Relaxed structures from a DFT study of Ca at the coincidence interface of Cu(111) with bcc Ta(110)

They can include metastable forms and reference structures, such as a clean host or a free molecule. Learned potentials proposed many of the starting structures, and made any amorphous part.

A periodic cell (CaCu97Ta40), relaxed in r2SCAN with the first 24 atoms held:
138
Lattice="7.5846 4.379 0 -2.5282 8.7579 0 0.9129 1.7468 23.9855" pbc="T T T"
Ta 0.338 3.872 20.048
Ta 3.619 4.77 20.002
Ta 6.896 5.652 20.015
Ta 4.634 7.392 20.05
Ta -0.975 8.268 20.037
Ta 0.043 10.903 19.997
Ta 3.338 11.817 20.033
Ta 1.357 6.507 20.109
Ta 2.33 9.189 20.098
Ta 5.619 10.016 20.083
Cu 1.108 2.26 22.237
Cu 2.27 4.449 22.222
Cu 5.094 4.63 22.236
Cu 1.385 11.192 22.22
Cu 3.554 6.615 22.31
Cu 6.22 6.824 22.319
Cu 0.084 9.008 22.298
Cu 5.026 13.202 22.303
Cu 4.904 8.844 22.408
Cu 3.815 10.988 22.425
Cu 6.289 11.154 22.401
Cu 7.389 9.021 22.455
Cu 1.112 6.769 22.619
Cu 2.482 8.844 22.604
Cu 2.826 2.105 0.318
Cu 0.267 2.059 0.406
Cu 4.083 4.262 0.392
Cu 6.61 4.254 0.385
Cu -0.949 8.69 0.36
Cu 2.828 10.83 0.401
Cu 5.376 10.859 0.438
Cu 1.539 4.223 0.492
Cu 2.826 6.394 0.542
Cu 5.33 6.433 0.499
Cu 4.098 8.615 0.5
Cu 1.555 8.666 0.486
Cu -1.012 4.257 0.584
Cu 0.266 6.476 0.588
Cu 1.589 1.376 2.443
Cu 0.295 3.533 2.543
Cu 2.849 3.538 2.473
Cu 5.381 3.549 2.462
Cu 4.1 5.709 2.54
Cu 6.639 5.731 2.5
Cu 0.296 7.948 2.535
Cu 2.815 7.908 2.535
Cu 1.573 10.132 2.474
Cu 4.097 10.117 2.49
Cu 5.382 12.323 2.466
Cu -0.984 5.739 2.582
Cu 1.551 5.713 2.567
Cu 5.336 7.903 2.575
Cu 0.343 0.647 4.535
Cu 1.58 2.833 4.534
Cu 4.127 2.829 4.523
Cu 0.321 9.409 4.547
Cu 2.842 9.384 4.542
Cu 4.133 11.587 4.526
Cu 0.291 5.013 4.625
Cu 2.839 4.985 4.561
Cu 5.39 5.013 4.557
Cu -0.939 7.22 4.593
Cu 1.561 7.189 4.597
Cu 4.087 7.182 4.592
Cu 6.625 7.205 4.598
Cu 5.356 9.389 4.601
Cu 0.333 2.117 6.597
Cu 2.837 2.131 6.56
Cu 1.567 4.296 6.629
Cu 4.133 4.287 6.596
Cu 6.681 4.292 6.577
Cu 2.835 6.408 6.6
Cu 5.37 6.489 6.646
Cu 1.575 8.663 6.598
Cu 4.122 8.654 6.619
Cu 2.876 10.847 6.555
Cu 5.419 10.873 6.621
Cu 0.322 6.482 6.724
Cu -0.918 8.682 6.654
Cu 6.62 8.679 6.702
Cu 2.863 7.84 8.524
Cu 1.548 10.173 8.549
Cu 2.847 3.618 8.628
Cu 6.683 5.758 8.6
Cu 4.181 10.138 8.605
Cu 2.897 12.286 8.573
Cu 1.586 1.4 8.68
Cu 0.347 3.572 8.684
Cu 4.138 5.768 8.707
Cu 5.404 12.311 8.7
Cu 1.599 5.746 8.82
Cu -0.913 5.766 8.828
Cu 0.375 7.963 8.813
Cu 5.379 7.965 8.839
Cu 4.116 2.946 10.571
Cu 5.498 4.936 10.567
Cu 6.852 7.07 10.735
Ca 2.798 9.177 10.74
Cu 1.73 2.899 10.783
Cu 0.171 9.518 10.814
Cu 4.076 11.553 10.793
Cu 5.353 13.723 10.766
Cu 0.365 4.829 10.879
Cu 3.032 5.139 10.902
Cu -0.981 7.304 10.885
Cu 5.555 9.475 11.031
Cu 1.375 6.949 11.07
Cu 4.499 7.115 11.084
Ta 0.939 1.703 13.101
Ta 5.224 5.18 13.103
Ta 1.667 11.286 13.108
Ta 5.003 12.194 13.137
Ta 1.923 4.322 13.152
Ta -0.328 6.058 13.191
Ta 2.957 6.926 13.242
Ta 6.226 7.831 13.16
Ta 0.674 8.642 13.229
Ta 3.998 9.57 13.351
Ta 0.309 3.879 15.447
Ta 3.595 4.743 15.42
Ta 6.885 5.639 15.404
Ta 0.051 10.879 15.417
Ta 3.339 11.775 15.428
Ta 1.317 6.505 15.498
Ta 4.61 7.37 15.49
Ta -0.969 8.259 15.458
Ta 2.329 9.134 15.521
Ta 5.624 10.013 15.504
Ta 0.947 1.7 17.728
Ta 1.959 4.33 17.738
Ta 5.242 5.204 17.718
Ta 1.694 11.338 17.736
Ta -0.318 6.069 17.812
Ta 2.966 6.96 17.803
Ta 6.255 7.826 17.777
Ta 0.692 8.703 17.789
Ta 3.972 9.595 17.817
Ta 4.993 12.216 17.759

A periodic cell (CaCu97Ta40), relaxed in r2SCAN with the first 24 atoms held:
138
Lattice="7.5846 4.379 0 -2.5282 8.7579 0 0.9129 1.7468 23.9855" pbc="T T T"
Ta 0.338 3.872 20.048
Ta 3.619 4.77 20.002
Ta 6.896 5.652 20.015
Ta 4.634 7.392 20.05
Ta -0.975 8.268 20.037
Ta 0.043 10.903 19.997
Ta 3.338 11.817 20.033
Ta 1.357 6.507 20.109
Ta 2.33 9.189 20.098
Ta 5.619 10.016 20.083
Cu 1.108 2.26 22.237
Cu 2.27 4.449 22.222
Cu 5.094 4.63 22.236
Cu 1.385 11.192 22.22
Cu 3.554 6.615 22.31
Cu 6.22 6.824 22.319
Cu 0.084 9.008 22.298
Cu 5.026 13.202 22.303
Cu 4.904 8.844 22.408
Cu 3.815 10.988 22.425
Cu 6.289 11.154 22.401
Cu 7.389 9.021 22.455
Cu 1.112 6.769 22.619
Cu 2.482 8.844 22.604
Cu 2.821 2.072 0.328
Cu 0.264 2.025 0.399
Cu 4.081 4.229 0.386
Cu 6.604 4.216 0.38
Cu -0.957 8.653 0.367
Cu 2.819 10.792 0.404
Cu 5.367 10.819 0.446
Cu 1.534 4.189 0.489
Cu 2.816 6.357 0.541
Cu 5.325 6.399 0.494
Cu 1.54 8.633 0.497
Cu 4.088 8.572 0.495
Cu -1.016 4.223 0.586
Cu 0.26 6.442 0.602
Cu 1.582 1.311 2.444
Cu 0.293 3.469 2.537
Cu 2.853 3.488 2.467
Cu 5.373 3.482 2.457
Cu 4.087 5.649 2.535
Cu 6.633 5.665 2.479
Cu 2.786 7.847 2.535
Cu 4.079 10.03 2.488
Cu 1.558 10.068 2.495
Cu 5.369 12.25 2.465
Cu 1.54 5.649 2.58
Cu -1.002 5.666 2.602
Cu 5.323 7.836 2.574
Cu 0.273 7.88 2.567
Cu 0.333 0.546 4.51
Cu 4.125 2.748 4.543
Cu 1.622 2.759 4.504
Cu 5.377 4.92 4.525
Cu 4.113 11.445 4.492
Cu 0.279 4.905 4.635
Cu 2.835 4.923 4.596
Cu -0.982 7.105 4.633
Cu 1.527 7.094 4.624
Cu 4.029 7.112 4.571
Cu 6.623 7.106 4.564
Cu 0.3 9.313 4.583
Cu 2.81 9.282 4.574
Cu 5.329 9.267 4.64
Cu 0.407 2.03 6.49
Cu 5.289 6.405 6.522
Cu 4.127 12.843 6.476
Cu 2.89 2.01 6.603
Cu 1.586 4.192 6.647
Cu 4.143 4.208 6.622
Cu 2.855 10.701 6.588
Cu 0.279 6.34 6.712
Cu 2.793 6.359 6.698
Cu 1.55 8.52 6.656
Cu 4.054 8.529 6.715
Cu 6.617 8.506 6.716
Cu -0.976 8.557 6.679
Cu 5.357 10.686 6.692
Ca 6.664 5.623 8.64
Cu 2.815 12.062 8.599
Cu 0.408 3.525 8.749
Cu 2.862 3.494 8.657
Cu 4.017 5.659 8.745
Cu 1.62 9.9 8.654
Cu -0.809 10.048 8.66
Cu 5.406 12.054 8.745
Cu -0.928 5.577 8.815
Cu 1.564 5.653 8.838
Cu 0.309 7.774 8.764
Cu 5.322 7.911 8.809
Cu 4.074 9.973 8.807
Cu 2.827 7.782 8.87
Cu 1.538 11.369 10.565
Cu 5.375 4.662 10.744
Cu 0.225 9.295 10.725
Cu 1.675 2.746 10.799
Cu 0.326 4.785 10.941
Cu 2.998 4.954 10.912
Cu 6.776 6.981 10.932
Cu -1.01 7.11 10.864
Cu 5.426 9.304 10.95
Cu 4.004 11.333 10.881
Cu 5.405 13.573 10.893
Cu 1.459 6.977 10.998
Cu 4.314 7.091 10.954
Cu 2.684 9.146 10.988
Ta 0.932 1.757 13.147
Ta 1.739 11.402 13.09
Ta 1.91 4.373 13.18
Ta 5.254 5.339 13.152
Ta -0.309 6.149 13.196
Ta 2.948 6.998 13.208
Ta 6.24 7.953 13.226
Ta 0.74 8.741 13.162
Ta 3.977 9.633 13.204
Ta 4.979 12.252 13.173
Ta 3.599 4.803 15.436
Ta 6.894 5.697 15.434
Ta -0.947 8.309 15.443
Ta 0.075 10.931 15.406
Ta 3.341 11.826 15.432
Ta 0.321 3.939 15.473
Ta 1.331 6.562 15.493
Ta 4.6 7.435 15.487
Ta 2.338 9.193 15.482
Ta 5.615 10.068 15.484
Ta 0.956 1.722 17.73
Ta 1.963 4.356 17.749
Ta 5.244 5.229 17.734
Ta 1.701 11.357 17.728
Ta -0.313 6.098 17.808
Ta 2.964 6.989 17.797
Ta 6.256 7.854 17.777
Ta 0.697 8.727 17.778
Ta 3.976 9.615 17.799
Ta 4.997 12.235 17.753

A slab (CaCu97Ta40), relaxed in r2SCAN with the first 24 atoms held:
138
Lattice="7.5846 4.379 0 -2.5282 8.7579 0 0 0 34.55" pbc="T T F"
Ta 2.571 2.145 13.294
Ta 0.338 3.872 13.345
Ta 3.619 4.77 13.299
Ta 6.896 5.652 13.312
Ta 4.634 7.392 13.348
Ta -0.975 8.268 13.334
Ta 3.338 11.817 13.331
Ta 1.357 6.507 13.406
Ta 2.33 9.189 13.396
Ta 5.619 10.016 13.38
Cu 1.108 2.26 15.534
Cu 3.913 2.434 15.518
Cu 2.27 4.449 15.52
Cu 5.094 4.63 15.534
Cu 7.554 4.444 15.601
Cu 3.554 6.615 15.607
Cu 6.22 6.824 15.617
Cu 0.084 9.008 15.596
Cu -1.296 6.775 15.698
Cu 4.904 8.844 15.705
Cu 3.815 10.988 15.722
Cu -0.196 4.642 15.753
Cu 1.112 6.769 15.916
Cu 2.482 8.844 15.901
Ta 0.951 1.711 6.493
Ta 4.236 2.575 6.497
Ta 1.959 4.341 6.498
Ta 5.246 5.205 6.494
Ta -0.32 6.085 6.509
Ta 2.972 6.966 6.508
Ta 6.254 7.837 6.502
Ta 0.694 8.709 6.507
Ta 3.988 9.589 6.51
Ta 5 12.216 6.501
Ta 2.593 2.144 8.71
Ta 0.312 3.9 8.724
Ta 3.602 4.774 8.711
Ta 6.891 5.649 8.711
Ta 1.326 6.525 8.743
Ta 4.612 7.402 8.733
Ta -0.944 8.272 8.731
Ta 2.341 9.149 8.742
Ta 5.627 10.026 8.744
Ta 3.355 11.775 8.721
Ta 0.956 1.706 11.03
Ta 4.231 2.579 11.037
Ta 1.962 4.342 11.039
Ta 5.241 5.212 11.033
Ta -0.312 6.076 11.094
Ta 2.966 6.973 11.076
Ta 6.252 7.835 11.064
Ta 0.702 8.704 11.075
Ta 3.981 9.598 11.086
Ta 5.003 12.217 11.054
Cu 3.727 3.844 17.625
Cu -0.076 1.616 17.684
Cu 2.478 1.67 17.658
Cu 1.169 3.799 17.703
Cu 6.257 3.814 17.701
Cu 4.982 6.001 17.691
Cu -1.309 8.219 17.735
Cu 2.442 5.965 17.791
Cu 3.728 8.139 17.839
Cu 6.231 8.173 17.794
Cu 2.459 10.407 17.785
Cu 5.002 10.358 17.797
Cu -0.105 5.995 17.877
Cu 1.171 8.216 17.881
Cu 1.208 0.916 19.777
Cu -0.06 3.081 19.812
Cu 2.473 3.103 19.762
Cu 4.99 3.108 19.792
Cu 3.735 5.273 19.797
Cu 6.263 5.282 19.78
Cu 3.711 9.649 19.845
Cu 1.184 9.681 19.841
Cu 4.986 11.852 19.805
Cu -1.351 5.256 19.88
Cu 1.191 5.259 19.855
Cu 2.446 7.448 19.873
Cu 4.988 7.444 19.852
Cu -0.092 7.467 19.877
Cu 1.207 2.372 21.865
Cu 3.727 2.378 21.871
Cu -0.073 4.545 21.919
Cu 2.466 4.55 21.882
Cu 4.996 4.56 21.864
Cu 7.523 4.562 21.859
Cu -1.348 6.737 21.911
Cu 1.181 6.733 21.92
Cu 3.717 6.731 21.902
Cu 6.259 6.741 21.887
Cu -0.075 8.941 21.891
Cu 2.448 8.931 21.904
Cu 4.975 8.921 21.915
Cu 3.722 11.124 21.878
Cu -0.061 1.637 23.941
Cu 2.464 1.635 23.943
Cu 3.73 3.822 23.942
Cu 6.256 3.822 23.929
Cu 4.99 6.008 23.944
Cu -1.337 8.199 23.946
Cu 2.457 10.393 23.948
Cu 1.196 3.819 23.966
Cu -0.078 6.001 23.987
Cu 2.45 5.999 23.964
Cu 1.187 8.199 23.962
Cu 3.714 8.191 23.959
Cu 6.25 8.195 23.978
Cu 4.983 10.381 23.967
Cu 1.194 0.895 25.993
Cu 2.457 3.095 26.002
Cu 4.986 3.096 26.008
Cu 3.729 5.288 26
Cu 6.257 5.278 25.99
Cu -0.075 7.467 26.016
Cu 2.461 7.47 26.008
Cu 4.985 7.471 26.013
Cu 1.19 9.662 26.018
Cu 3.711 9.662 26.004
Cu 4.977 11.85 25.997
Cu -0.069 3.109 26.051
Cu -1.322 5.27 26.07
Cu 1.175 5.271 26.064
Cu 1.228 2.329 28.024
Cu 2.509 4.547 28.032
Cu 6.216 6.71 28.028
Cu -1.36 6.791 28.038
Cu 1.212 6.785 28.04
Cu 4.93 8.927 28.039
Cu 3.723 2.363 28.065
Cu 4.998 4.539 28.057
Cu 7.508 4.578 28.058
Cu 3.714 6.739 28.074
Cu -0.067 8.921 28.073
Cu 2.446 8.951 28.067
Cu 3.727 11.125 28.059
Ca -0.071 4.551 29.353

A slab (CaCu98Ta40), relaxed in r2SCAN with the first 24 atoms held:
139
Lattice="7.5846 4.379 0 -2.5282 8.7579 0 0 0 34.55" pbc="T T F"
Ta 2.571 2.145 13.294
Ta 0.338 3.872 13.345
Ta 3.619 4.77 13.299
Ta 6.896 5.652 13.312
Ta 4.634 7.392 13.348
Ta -0.975 8.268 13.334
Ta 3.338 11.817 13.331
Ta 1.357 6.507 13.406
Ta 2.33 9.189 13.396
Ta 5.619 10.016 13.38
Cu 1.108 2.26 15.534
Cu 3.913 2.434 15.518
Cu 2.27 4.449 15.52
Cu 5.094 4.63 15.534
Cu 7.554 4.444 15.601
Cu 3.554 6.615 15.607
Cu 6.22 6.824 15.617
Cu 0.084 9.008 15.596
Cu -1.296 6.775 15.698
Cu 4.904 8.844 15.705
Cu 3.815 10.988 15.722
Cu -0.196 4.642 15.753
Cu 1.112 6.769 15.916
Cu 2.482 8.844 15.901
Ta 0.951 1.71 6.492
Ta 4.237 2.575 6.497
Ta 1.959 4.34 6.498
Ta 5.245 5.205 6.494
Ta -0.32 6.085 6.508
Ta 2.972 6.965 6.508
Ta 6.254 7.836 6.502
Ta 0.695 8.708 6.507
Ta 3.988 9.588 6.51
Ta 5 12.216 6.501
Ta 2.593 2.143 8.71
Ta 0.312 3.899 8.724
Ta 3.602 4.773 8.712
Ta 6.891 5.648 8.711
Ta 1.326 6.524 8.743
Ta 4.612 7.401 8.733
Ta -0.944 8.272 8.73
Ta 2.342 9.149 8.742
Ta 5.627 10.026 8.744
Ta 3.355 11.775 8.721
Ta 0.956 1.706 11.03
Ta 4.232 2.578 11.036
Ta 1.962 4.341 11.039
Ta 5.24 5.212 11.033
Ta -0.312 6.076 11.094
Ta 2.966 6.973 11.076
Ta 6.252 7.835 11.064
Ta 0.702 8.704 11.075
Ta 3.981 9.597 11.086
Ta 5.003 12.217 11.054
Cu 3.728 3.844 17.624
Cu -0.076 1.613 17.683
Cu 2.479 1.668 17.66
Cu 1.171 3.798 17.702
Cu 6.257 3.812 17.703
Cu 4.984 6.001 17.691
Cu -1.31 8.216 17.736
Cu 2.445 5.966 17.79
Cu 3.729 8.141 17.842
Cu 6.231 8.172 17.792
Cu 2.458 10.406 17.79
Cu 4.999 10.358 17.798
Cu -0.106 5.995 17.875
Cu 1.173 8.216 17.883
Cu 1.209 0.91 19.776
Cu -0.057 3.078 19.802
Cu 2.478 3.101 19.759
Cu 4.99 3.107 19.797
Cu 1.194 5.26 19.846
Cu 3.74 5.274 19.795
Cu 6.265 5.279 19.781
Cu 1.185 9.677 19.849
Cu 4.983 11.849 19.81
Cu -1.355 5.255 19.874
Cu 2.45 7.45 19.879
Cu 4.991 7.444 19.852
Cu -0.091 7.465 19.879
Cu 3.708 9.649 19.855
Cu 1.211 2.363 21.851
Cu 3.728 2.376 21.878
Cu -0.072 4.543 21.895
Cu 2.474 4.553 21.867
Cu 5.002 4.562 21.872
Cu 7.524 4.554 21.867
Cu -1.353 6.733 21.909
Cu 1.186 6.734 21.919
Cu 3.727 6.736 21.908
Cu 6.265 6.739 21.881
Cu -0.075 8.931 21.901
Cu 2.447 8.929 21.924
Cu 4.971 8.922 21.918
Cu 3.715 11.127 21.892
Cu -0.055 1.624 23.934
Cu 2.466 1.626 23.94
Cu 1.205 3.816 23.916
Cu 3.737 3.827 23.938
Cu 6.256 3.825 23.961
Cu -0.08 6.004 23.962
Cu 2.465 6.007 23.955
Cu 5.006 6.015 23.957
Cu -1.336 8.184 23.961
Cu 1.188 8.191 23.989
Cu 3.716 8.192 23.989
Cu 6.247 8.195 23.955
Cu 2.452 10.391 23.975
Cu 4.966 10.387 23.97
Cu 1.201 0.88 25.99
Cu -0.064 3.089 25.972
Cu 2.467 3.091 25.969
Cu 4.98 3.098 26.035
Cu -1.355 5.285 26.002
Cu 1.196 5.277 25.978
Cu 3.747 5.294 25.994
Cu 6.265 5.29 26.035
Cu 4.996 7.472 26.048
Cu 1.187 9.662 26.044
Cu 3.709 9.657 26.045
Cu 4.98 11.847 26.04
Cu -0.07 7.456 26.052
Cu 2.453 7.458 26.053
Cu 1.2 2.337 27.99
Cu -0.091 4.565 27.999
Cu 2.486 4.567 27.992
Cu 3.698 2.379 28.11
Cu 4.991 4.564 28.083
Cu 7.521 4.555 28.084
Cu -1.338 6.734 28.094
Cu 1.194 6.71 28.122
Cu 3.731 6.739 28.093
Cu 6.282 6.76 28.112
Cu -0.071 8.925 28.092
Cu 2.448 8.929 28.089
Cu 4.985 8.934 28.093
Cu 3.71 11.124 28.081
Ca 1.211 3.82 30.282

A slab (CaCu98Ta40), relaxed in r2SCAN with the first 24 atoms held:
139
Lattice="7.5846 4.379 0 -2.5282 8.7579 0 0 0 34.55" pbc="T T F"
Ta 2.571 2.145 13.294
Ta 0.338 3.872 13.345
Ta 3.619 4.77 13.299
Ta 6.896 5.652 13.312
Ta 4.634 7.392 13.348
Ta -0.975 8.268 13.334
Ta 3.338 11.817 13.331
Ta 1.357 6.507 13.406
Ta 2.33 9.189 13.396
Ta 5.619 10.016 13.38
Cu 1.108 2.26 15.534
Cu 3.913 2.434 15.518
Cu 2.27 4.449 15.52
Cu 5.094 4.63 15.534
Cu 7.554 4.444 15.601
Cu 3.554 6.615 15.607
Cu 6.22 6.824 15.617
Cu 0.084 9.008 15.596
Cu -1.296 6.775 15.698
Cu 4.904 8.844 15.705
Cu 3.815 10.988 15.722
Cu -0.196 4.642 15.753
Cu 1.112 6.769 15.916
Cu 2.482 8.844 15.901
Ta 0.951 1.711 6.494
Ta 4.236 2.576 6.497
Ta 1.959 4.341 6.498
Ta 5.245 5.207 6.495
Ta -0.32 6.086 6.509
Ta 2.972 6.966 6.508
Ta 6.254 7.838 6.502
Ta 0.695 8.709 6.507
Ta 3.988 9.589 6.51
Ta 4.999 12.216 6.501
Ta 2.593 2.144 8.711
Ta 0.313 3.9 8.725
Ta 3.601 4.774 8.712
Ta 6.89 5.649 8.712
Ta 1.326 6.525 8.743
Ta 4.612 7.402 8.733
Ta -0.944 8.272 8.731
Ta 2.342 9.149 8.742
Ta 5.626 10.026 8.744
Ta 3.355 11.776 8.721
Ta 0.956 1.706 11.03
Ta 4.232 2.579 11.036
Ta 1.962 4.342 11.039
Ta 5.24 5.212 11.033
Ta -0.312 6.076 11.094
Ta 2.966 6.973 11.076
Ta 6.252 7.835 11.064
Ta 0.702 8.704 11.075
Ta 3.981 9.598 11.086
Ta 5.002 12.217 11.054
Cu 3.728 3.845 17.622
Cu -0.076 1.615 17.682
Cu 2.478 1.669 17.658
Cu 1.169 3.799 17.703
Cu 6.258 3.814 17.702
Cu 4.983 6.003 17.691
Cu -1.31 8.217 17.736
Cu 2.443 5.966 17.79
Cu 3.729 8.14 17.843
Cu 6.23 8.174 17.794
Cu 2.459 10.406 17.787
Cu 5 10.359 17.798
Cu -0.107 5.994 17.875
Cu 1.172 8.215 17.881
Cu 1.209 0.913 19.774
Cu -0.06 3.081 19.806
Cu 2.476 3.103 19.756
Cu 4.991 3.109 19.792
Cu 1.191 5.26 19.849
Cu 3.739 5.275 19.795
Cu 6.266 5.283 19.781
Cu 1.186 9.678 19.842
Cu 4.985 11.852 19.81
Cu -1.355 5.258 19.879
Cu 2.448 7.449 19.878
Cu 4.989 7.446 19.857
Cu -0.091 7.464 19.877
Cu 3.709 9.651 19.852
Cu 1.209 2.369 21.851
Cu 3.73 2.378 21.864
Cu -0.077 4.546 21.904
Cu 2.47 4.554 21.868
Cu 5.004 4.565 21.864
Cu 7.527 4.561 21.866
Cu -1.352 6.738 21.915
Cu 1.183 6.73 21.921
Cu 3.723 6.734 21.91
Cu 6.263 6.743 21.89
Cu -0.075 8.933 21.892
Cu 2.448 8.929 21.914
Cu 4.97 8.925 21.923
Cu 3.72 11.129 21.888
Cu -0.056 1.635 23.942
Cu 2.466 1.63 23.923
Cu 1.197 3.821 23.927
Cu 3.739 3.828 23.922
Cu 6.266 3.832 23.946
Cu -0.084 6.005 23.977
Cu 2.459 6.002 23.964
Cu 5.002 6.013 23.961
Cu -1.332 8.195 23.963
Cu 1.188 8.187 23.971
Cu 3.713 8.192 23.985
Cu 6.242 8.201 23.97
Cu 2.458 10.392 23.952
Cu 4.975 10.389 23.983
Cu 1.204 0.897 25.996
Cu -0.073 3.103 25.996
Cu 2.465 3.095 25.951
Cu 5.002 3.107 25.988
Cu -1.339 5.281 26.05
Cu 1.183 5.28 26.005
Cu 3.739 5.282 26.001
Cu 6.263 5.288 26.034
Cu 2.453 7.459 26.045
Cu 4.984 7.471 26.043
Cu 1.192 9.648 25.996
Cu 3.71 9.662 26.041
Cu 4.987 11.854 26.039
Cu -0.072 7.471 26.05
Cu 1.175 2.357 27.996
Cu 3.753 2.352 27.984
Cu 2.459 4.58 28.004
Cu -0.049 4.542 28.109
Cu 4.969 4.543 28.1
Cu 7.52 4.56 28.085
Cu -1.331 6.746 28.089
Cu 1.189 6.742 28.096
Cu 3.724 6.738 28.09
Cu 6.254 6.745 28.085
Cu 2.452 8.934 28.09
Cu 4.988 8.934 28.085
Cu -0.068 8.962 28.109
Cu 3.721 11.129 28.085
Ca 2.5 3.056 30.28

A slab (CaCu97Ta40), relaxed in r2SCAN with the first 24 atoms held:
138
Lattice="7.5846 4.379 0 -2.5282 8.7579 0 0 0 34.55" pbc="T T F"
Ta 2.571 2.145 13.294
Ta 0.338 3.872 13.345
Ta 3.619 4.77 13.299
Ta 6.896 5.652 13.312
Ta 4.634 7.392 13.348
Ta -0.975 8.268 13.334
Ta 3.338 11.817 13.331
Ta 1.357 6.507 13.406
Ta 2.33 9.189 13.396
Ta 5.619 10.016 13.38
Cu 1.108 2.26 15.534
Cu 3.913 2.434 15.518
Cu 2.27 4.449 15.52
Cu 5.094 4.63 15.534
Cu 7.554 4.444 15.601
Cu 3.554 6.615 15.607
Cu 6.22 6.824 15.617
Cu 0.084 9.008 15.596
Cu -1.296 6.775 15.698
Cu 4.904 8.844 15.705
Cu 3.815 10.988 15.722
Cu -0.196 4.642 15.753
Cu 1.112 6.769 15.916
Cu 2.482 8.844 15.901
Ta 0.95 1.712 6.494
Ta 4.236 2.576 6.497
Ta 1.958 4.341 6.498
Ta 5.245 5.207 6.495
Ta -0.32 6.086 6.509
Ta 2.972 6.966 6.508
Ta 6.254 7.838 6.502
Ta 0.694 8.709 6.507
Ta 3.988 9.589 6.51
Ta 4.999 12.216 6.501
Ta 2.593 2.144 8.711
Ta 0.312 3.901 8.725
Ta 3.601 4.774 8.712
Ta 6.89 5.65 8.711
Ta 1.326 6.526 8.744
Ta 4.611 7.402 8.733
Ta -0.944 8.273 8.732
Ta 2.342 9.149 8.742
Ta 5.626 10.026 8.744
Ta 3.355 11.776 8.721
Ta 0.956 1.707 11.03
Ta 4.231 2.579 11.036
Ta 1.962 4.342 11.04
Ta 5.24 5.213 11.032
Ta -0.312 6.076 11.094
Ta 2.966 6.974 11.076
Ta 6.252 7.835 11.063
Ta 0.701 8.704 11.075
Ta 3.981 9.598 11.086
Ta 5.001 12.217 11.054
Cu 3.726 3.844 17.622
Cu -0.077 1.616 17.683
Cu 2.476 1.669 17.659
Cu 1.168 3.799 17.701
Cu 6.255 3.814 17.703
Cu 4.981 6.003 17.691
Cu -1.311 8.219 17.736
Cu 2.442 5.966 17.79
Cu 3.727 8.14 17.843
Cu 6.23 8.174 17.795
Cu 2.457 10.407 17.788
Cu 5 10.36 17.797
Cu -0.108 5.995 17.875
Cu 1.171 8.217 17.878
Cu 1.205 0.915 19.779
Cu -0.062 3.08 19.81
Cu 2.471 3.104 19.756
Cu 4.989 3.107 19.795
Cu 3.736 5.271 19.792
Cu 6.262 5.282 19.783
Cu 1.184 9.678 19.843
Cu 4.983 11.852 19.809
Cu -1.355 5.257 19.88
Cu 1.188 5.26 19.85
Cu 4.989 7.446 19.854
Cu -0.09 7.469 19.872
Cu 2.447 7.45 19.874
Cu 3.71 9.651 19.851
Cu 1.201 2.369 21.86
Cu 3.72 2.378 21.86
Cu -0.078 4.543 21.91
Cu 2.461 4.549 21.871
Cu 4.997 4.553 21.869
Cu 7.52 4.557 21.868
Cu -1.343 6.742 21.901
Cu 1.184 6.736 21.918
Cu 3.72 6.724 21.895
Cu 6.255 6.739 21.892
Cu -0.073 8.938 21.893
Cu 2.451 8.931 21.913
Cu 4.97 8.922 21.923
Cu 3.72 11.122 21.889
Cu -0.07 1.628 23.945
Cu 2.445 1.644 23.933
Cu 3.708 3.826 23.932
Cu 4.989 5.984 23.947
Cu -1.32 8.206 23.947
Cu 1.189 3.814 23.955
Cu 6.255 3.804 23.955
Cu -0.063 6.009 23.965
Cu 2.456 5.99 23.951
Cu 1.198 8.204 23.978
Cu 3.715 8.171 23.973
Cu 6.234 8.195 23.979
Cu 2.437 10.4 23.953
Cu 4.997 10.392 23.969
Cu 1.175 0.936 26.027
Cu -0.057 3.07 26.031
Cu 2.466 3.103 26.03
Cu 4.924 3.197 25.989
Cu 1.21 5.234 26.037
Cu -1.227 5.257 26.021
Cu 3.712 5.321 26.039
Cu 6.268 5.258 26.029
Cu 2.377 7.383 26.017
Cu 5.052 7.381 26.016
Cu -0.088 7.455 26.049
Cu 1.069 9.659 25.998
Cu 5.042 11.936 26.003
Ca 3.707 9.665 26.48
Cu 3.795 2.321 28.075
Cu 1.214 2.356 28.078
Cu -0.07 4.543 28.098
Cu 2.476 4.547 28.077
Cu 4.998 4.548 28.078
Cu 7.515 4.536 28.092
Cu -1.401 6.697 28.09
Cu 1.187 6.735 28.093
Cu 6.257 6.744 28.09
Cu 3.723 6.811 28.086
Cu -0.063 8.916 28.082
Cu 2.396 8.887 28.675
Cu 5.046 8.888 28.66
Cu 3.722 11.18 28.685
